crystal & symmetry & functional & remark & direct optical absorption onset E_onset at 1 μm⁻¹ [eV] & calculated offset of the absorption onset above the band gap [eV] & direct optical absorption onset E_onset at 10 μm⁻¹ [eV] & α_dir(589 nm) [per μm] & η_max of an ideal 0.5 μm thick solar cell (direct transitions only) [%] \\
\hline
tetragonal NaYbMo2O8 & I-4, tetragonal & r2SCAN shifted to the HSE06 gap & - & 4.26 & 0.08 & 4.45 & 0.00 & 0.0 \\
monoclinic Cs3Tb2TmS6 & C2/m, monoclinic & r2SCAN+rVV10 shifted to the HSE06 gap & 4f levels left out & 3.59 & 0.60 & 3.74 & 0.00 & 0.8 \\
Mn3(PO4)2 & P21/c & r2SCAN+U shifted to the HSE06 gap & - & 5.68 & 1.06 & 6.62 & 0.00 & 0.0 \\
Li2SrMgCl6 & R3 & r2SCAN shifted to the HSE06 gap & - & 6.95 & 0.06 & 7.55 & 0.00 & 0.0 \\
hemimorphite (Zn4Si2O7(OH)2·H2O) & - & r2SCAN shifted to the HSE06 gap & - & 5.50 & 0.27 & 6.48 & 0.00 & 0.0 \\
Rb2ErInI6 & R-3 & r2SCAN+rVV10 shifted to the HSE06 gap & 4f levels left out & 3.24 & 0.01 & 3.48 & 0.00 & 2.6 \\
monoclinic Rb4Sb2S5 & Cm, monoclinic & r2SCAN+rVV10 shifted to the HSE06 gap & - & 3.10 & 0.09 & 3.61 & 0.00 & 3.2 \\
Ba4Tc3O10 & I4/mmm & r2SCAN shifted to the HSE06 gap & - & 3.13 & 0.40 & 3.23 & 0.00 & 3.0 \\
Na3Ca2PaSe6 & C2/m & r2SCAN+rVV10 shifted to the HSE06 gap & - & 3.05 & 0.10 & 3.34 & 0.00 & 3.6 \\
tetragonal FrPb2Cl5 & I4/mcm, tetragonal & r2SCAN+rVV10 shifted to the HSE06 gap & - & 4.95 & 0.12 & 4.97 & 0.00 & 0.0 \\
orthorhombic Sn2(BF4)F3 & Pnma, orthorhombic & r2SCAN+rVV10 shifted to the HSE06 gap & - & 5.44 & 0.03 & 5.69 & 0.00 & 0.0 \\
triclinic SrCaCr(PO4)2 & P-1, triclinic & r2SCAN+U shifted to the HSE06 gap & - & 4.97 & 0.03 & 5.86 & 0.00 & 0.0 \\
trigonal Ni2IBr3 & P-3m1, trigonal & r2SCAN+U+rVV10 shifted to the HSE06 gap & - & 3.21 & 0.46 & 3.49 & 0.00 & 3.0 \\
Pd(AsF6)2 & P-1 & r2SCAN+rVV10 shifted to the HSE06 gap & - & 2.97 & 0.00 & 5.92 & 0.00 & 3.1 \\
triclinic RbSb2Cl7 & P-1, triclinic & r2SCAN+rVV10 shifted to the HSE06 gap & - & 4.34 & 0.12 & 4.64 & 0.00 & 0.0 \\
monoclinic KLi2Sc3S6 & C2/m, monoclinic & r2SCAN shifted to the HSE06 gap & - & 3.51 & 0.83 & 3.62 & 0.00 & 1.4 \\